Computed values

formula	symmetry	functional	ΔE_f [eV per atom]
BaHgO₂	P6₃/mmc	HSEsol	-1.65